Computed values

Formula	Theory	Reactant Hf-S distance to the leaving group [angstrom]	Total Wiberg-Mayer bond order to the leaving ligand	Relaxed bond force constant k_relaxed for the bond that dissociates [N/m]	q_Bader(LG), reactant (LG = leaving group) [e]	Unrelaxed electronic dissociation energy [kJ/mol]
gas-phase reaction Hf(OMe)3(SMe) → Hf(OMe)3 + SMe	PBE0-D3(BJ)	2.450	0.94	184	-0.61	388
gas-phase reaction Hf(SH)4 → Hf(SH)3 + SH	PBE0-D3(BJ)	2.408	1.11	203	-0.55	427